DFT results

With r2SCAN meta-GGA, we obtain for the 24 In atoms in amorphous InGaZnO4 of low density (4.75 g/cm³) (defect-free, quenched sample 3) (remark: such values missed their lab check, which had only other elements; a learned potential made the glass) a mean absolute ¹¹⁵In NQCC (C_Q) over all In nuclei of 205 MHz, a ¹¹⁵In QCC C_Q (mean magnitude over the 3 atoms with an oxygen coordination number of 4) of 295 MHz, a ¹¹⁵In QCC C_Q (mean magnitude over the 17 atoms with an oxygen coordination number of 5) of 193 MHz and a ¹¹⁵In QCC C_Q (mean magnitude over the 4 atoms with an oxygen coordination number of 6) of 191 MHz.
Calculations on the band of the C-H stretch of CH bonded to two C (5 modes per cell) at the reacting site after the step O-H* + SiPh(OMe)3 → O-SiPh(OMe)2* + MeOH on amorphous SiO2 with 4.1 OH per nm² (1.5 nm² cell) with rev-vdW-DF2 (remark: such values missed their lab check in r2SCAN+rVV10; one small patch, and a learned potential made the glass; the product may have lower forms) yield a mean harmonic wavenumber weighted by IR intensity of 3075 cm-1.